DFT results

When fcc Rh Σ11 (113)[1-10] symmetric tilt grain boundary containing Ti solute (solute at the Rh site with the most free volume, 1 atom per 0.84 nm²) is calculated with DFT (r2SCAN) (remark: this method missed its lab check), the segregation energy relative to a substitutional site in bulk Rh (negative = favorable segregation) is 0.05 eV.
When interfacial Co in the Rh(111)/N-TiN(111) coincidence interface (N-terminated TiN) (areal solute density 1/1.00 nm⁻², commensurate 16:13 surface cells, θ = 13.9°, ε(TiN) = -0.4%, -0.4%) is calculated with DFT (PBEsol) (remark: not checked against measurements; an idealized interface, with no sites tried inside the TiN), the solute segregation energy to the lowest-energy site from a substitutional site in bulk Rh (negative if bound) is -0.27 eV.
We ran DFT (r2SCAN) on Al at the coincidence interface of Rh(111) with Al-terminated α-Al2O3(0001) (most stable interstitial site, 0.75 nm² per solute atom, 3:1 coincidence of surface unit cells, 30° in-plane rotation, strain in Al2O3 of -2.2% and -2.2%) (remark: not checked against measurements; an idealized interface, with no sites tried inside the Al2O3; the cell's two interfaces act on each other across the thin layer; the host has moments that may be an artifact) and found that its segregation energy relative to a substitutional site in bulk Rh (negative = favorable segregation) is 0.08 eV.
When Ni segregant at the O-terminated Rh(111)/SiO2(0001) coincidence interface (SiO2 as α-quartz) (areal solute density 1/0.81 nm⁻², commensurate 13:4 surface cells, θ = 13.9°, ε(SiO2) = -1.5%, -1.5%) is calculated with RPBE (remark: not checked against measurements; an idealized interface, with no sites tried inside the SiO2), the solute segregation energy to the lowest-energy site from a substitutional site in bulk Rh (negative if bound) is -0.25 eV.
We ran DFT (r2SCAN) on Al at the Rh(111)/3C-SiC(111) coincidence interface with Si-terminated SiC (substitution at the most open Rh site, coverage one solute per 0.75 nm², 4 and 3 surface cells matched, relative rotation 30°, SiC strained 0.7% and 0.7%) (remark: not checked against measurements; an idealized interface, with no sites tried inside the SiC) and found that its segregation energy relative to a substitutional site in bulk Rh (negative = favorable segregation) is 0.51 eV.
When P at the Rh(111)/β-Si3N4(0001) coincidence interface (areal solute density 1/1.56 nm⁻², commensurate 25:3 surface cells, θ = 30°, ε(Si3N4) = 2%, 2%) is calculated with DFT (r2SCAN) (remark: not checked against measurements; an idealized interface, with no sites tried inside the Si3N4), the solute segregation energy to the lowest-energy site from a substitutional site in bulk Rh (negative if bound) is -1.88 eV.